Formula, Case, Functional, Length of the new Al-Cl bond in the product [Å]
"F/H-terminated AlN(10-10) (one F per surface Al, one H per surface N)", "etch step *AlF + HCl(g) → *AlF-Cl + H (on 1 N) (HCl splitting its H-Cl bond), lateral cell size: 0.93 nm²", r2SCAN+rVV10, 2.11